{"compound": "Cs3In2Cl9", "space_group": "R-3c, rhombohedral", "system": "at T = 300 K", "method": "r2SCAN+rVV10", "lattice thermal conductivity along the a axis [W/m-K]": 0.53, "lattice thermal conductivity κ_l in the b direction [W/m-K]": 0.53, "κ_L along c [W/m-K]": 0.47}
{"compound": "TlDyTe2", "space_group": "R-3m, rhombohedral", "system": "at T = 300 K", "method": "r2SCAN+rVV10", "lattice thermal conductivity along the a axis [W/m-K]": 1.4, "lattice thermal conductivity κ_l in the b direction [W/m-K]": 1.4, "κ_L along c [W/m-K]": 1.2}
{"compound": "MnZrSe3", "space_group": "C2/m", "system": "at 300 K", "method": "r2SCAN", "lattice thermal conductivity along the a axis [W/m-K]": 1.3, "lattice thermal conductivity κ_l in the b direction [W/m-K]": 1.0, "κ_L along c [W/m-K]": 1.3}
{"compound": "BaSrMg2F8", "space_group": "I-4", "system": "at 300 K", "method": "r2SCAN", "κ_lat [W/m-K]": 1.4, "lattice thermal conductivity without isotope scattering [W/m-K]": 1.4, "polycrystalline lattice thermal conductivity (100 nm grain size) [W/m-K]": 1.3, "thermal diffusivity α (lattice only) [mm²/s]": 0.60, "ρc_v [MJ/(m³ K)]": 2.35, "anharmonic linewidth/frequency (heat-capacity-weighted, %)": 6.8}